Simulation summary

PBE run on quartz (SiO2) in P3221, +1% uniaxial strain along [1-100] finished: average transverse strain = -0.105 %
PBE run on CuGaPCl in R3m, +1.5% uniaxial strain along [0001] finished: average transverse strain = -0.261 %
PBE+D3(BJ) run on TiW2MoS8 in P3m1, -1.5% uniaxial strain along [11-20] finished: average transverse strain = 0.281 %
PBE run on Ag7In3 in P3m1, -0.8% uniaxial strain along [0001] (remark: doubtful: the k-mesh, or the interpolation on it, may be too coarse) finished: average transverse strain = 0.244 %
LDA run on ordered Cd0.5Hg0.5Te in P4/mmm, +1.5% uniaxial strain along [001] finished: average transverse strain = -0.347 %
rVV10 run on Pb2TiSnO6 in P4mm, +1% uniaxial strain along [110] finished: average transverse strain = -0.777 %
PBE run on TiVO4 in I-4m2, +1.2% uniaxial strain along [001] finished: average transverse strain = -0.344 %
LDA run on TiTa5Al2C4 in P3m1, -1.6% uniaxial strain along [11-20] finished: average transverse strain = 0.374 %
PBEsol run on LuAgZnP2 in P3m1, +2% uniaxial strain along [0001] finished: average transverse strain = -0.510 %
PBEsol run on ordered CdSe0.5Te0.5 in P3m1, -1% uniaxial strain along [1-100] finished: average transverse strain = 0.349 %
PBE run on PbRe2O6 in R-3m, +2.4% uniaxial strain along [0001] finished: average transverse strain = -0.035 %
PBEsol run on AlB2-type NbB2 in P6/mmm, +1% uniaxial strain along [0001] finished: average transverse strain = -0.249 %
PBEsol run on HfW2MoN4 in P-6m2, +1% uniaxial strain along [0001] finished: average transverse strain = -0.270 %
PBE run on NiAs-type MoN in P63/mmc, -4.5% uniaxial strain along [1-100] finished: average transverse strain = 1.147 %
PBE+D3(BJ) run on ReWS2Se2 in P-6m2, +1% uniaxial strain along [1-100] finished: average transverse strain = -0.201 %
PBEsol run on Fe7Co4Ni3 in P4/mmm, -0.75% uniaxial strain along [001] finished: average transverse strain = 0.321 %
PBE run on Na4MgTe2Cl2 in I4/mmm, -0.75% uniaxial strain along [110] finished: average transverse strain = 0.236 %
PBE+D3(BJ) run on Zr2Pt3S2Se8 in P-3m1, +2.4% uniaxial strain along [11-20] finished: average transverse strain = -0.739 %
PBE+D3(BJ) run on NbSSe in P-6m2, +1% uniaxial strain along [1-100] finished: average transverse strain = -0.230 %
PBEsol run on ordered MgS0.5Se0.5 in P3m1, +1% uniaxial strain along [0001] finished: average transverse strain = -0.319 %
PBE run on ordered Ga0.5Al0.5As0.5Sb0.5 in P3m1, +1.6% uniaxial strain along [0001] finished: average transverse strain = -0.258 %
PBE run on Sr2NbTiO6 in P4/mmm, +0.8% uniaxial strain along [001] finished: average transverse strain = -0.165 %
PBE run on PbFCl in P63/mmc, -0.5% uniaxial strain along [0001] finished: average transverse strain = 0.085 %
PBEsol run on In3Ga2AlN6 in P3m1, -0.5% uniaxial strain along [0001] finished: average transverse strain = 0.123 %